PBEsol gives orthorhombic Sr₄Zn₃Ga [Pmm2, #25] a lowest optical phonon at the zone centre (negative if imaginary) of 40.00 cm⁻¹.

mBEEF predicts that monoclinic Ge₂ZrF₈ [C2/m, #12] (remark: doubtful: it includes the strain energy of another functional's geometry) has a formation energy of -2.96 eV per atom.

MS0 gives orthorhombic Tl₂PdF₃Br [Amm2, #38] a calculated smallest direct gap of 1.921 eV.

r²SCAN+D3(BJ) predicts that triclinic C₁₀H₂F₄O₂S [P1̄, #2] (at 4 GPa) (remark: without LO-TO splitting) has a highest zone-center phonon of 3339 cm⁻¹.